Calculated properties

- gaseous COI2, name: diiodooxocarbon: ωB97M-V//ωB97X-D3(BJ) (remark: not checked against measurements; spin-contaminated) anion VDE 3.46 eV
- gaseous (SiF3)2O, name: hexafluorodisiloxane: ωB97M-V//ωB97X-D3(BJ) (remark: not checked against measurements; the ion is at best metastable) anion VDE 2.72 eV
- gaseous CF3CF=CH2, name: 2,3,3,3-tetrafluoropropene: CCSD(T)//ωB97X-D3(BJ) (remark: not checked against measurements; the ion is at best metastable) anion VDE 0.38 eV
- gaseous Co(acac), name: (acetylacetonato)cobalt: B2GP-PLYP-D3(BJ)//ωB97X-D3(BJ) (remark: not checked against measurements; not a one-electron transition, so may not be a spectrum's first strong band) anion VDE 0.22 eV
- gaseous Fe(CO)4, name: tetracarbonyliron: CCSD(T)//ωB97X-D3(BJ) (remark: not checked against measurements; spin-contaminated) anion VDE 2.96 eV
- gaseous InMe(NH3), name: ammine(methyl)indium: PBE0-D3(BJ)//ωB97X-D3(BJ) (remark: not checked against measurements; the ion is at best metastable) anion VDE (anion is a weakly bound complex of fragments) 0.31 eV
- gaseous RuF2(NH2), name: amidodifluororuthenium: CCSD(T)//ωB97X-D3(BJ) (remark: not checked against measurements) anion VDE 2.20 eV
- gaseous c-C4F6, name: hexafluorocyclobutene: B2GP-PLYP-D3(BJ)//ωB97X-D3(BJ) (remark: not checked against measurements) anion VDE 2.16 eV
- gaseous Mo(NtBu)(NMe2)2, name: (tert-butylimido)bis(dimethylamido)molybdenum: r2SCAN-D4//ωB97X-D3(BJ) (remark: not checked against measurements) anion VDE 0.56 eV
- gaseous TaCl2Br, name: bromodichlorotantalum: B2GP-PLYP-D3(BJ)//ωB97X-D3(BJ) (remark: not checked against measurements) anion VDE 1.74 eV
- gaseous MoCl(CO)2, name: dicarbonylchloromolybdenum: B2GP-PLYP-D3(BJ)//ωB97X-D3(BJ) (remark: not checked against measurements) anion VDE 3.08 eV
- gaseous Fe(CO)4(OH2), name: aquatetracarbonyliron: B2GP-PLYP-D3(BJ)//ωB97X-D3(BJ) (remark: not checked against measurements; spin-contaminated) anion VDE (anion is a weakly bound complex of fragments) 2.78 eV
- gaseous CoOI2, name: diiodooxocobalt: r2SCAN-D4//ωB97X-D3(BJ) (remark: not checked against measurements; an electronic state is unsure; not a one-electron transition, so may not be a spectrum's first strong band; probably a little low, as the bonds to iodine come out too short) anion VDE 4.02 eV
- gaseous Mo(EtCp)(CO), name: carbonyl(ethylcyclopentadienyl)molybdenum: B2GP-PLYP-D3(BJ)//ωB97X-D3(BJ) (remark: not checked against measurements; a ground state's spin is unsure; spin-contaminated; an electronic state is unsure) anion VDE 0.83 eV
- gaseous ZrF(NH2), name: amidofluorozirconium: PBE0-D3(BJ)//ωB97X-D3(BJ) (remark: not checked against measurements) anion VDE 0.70 eV
- gaseous MoCl5(NHtBu), name: (tert-butylamido)pentachloromolybdenum: B2GP-PLYP-D3(BJ)//ωB97X-D3(BJ) (remark: not checked against measurements) anion VDE (anion is a weakly bound complex of fragments) 3.71 eV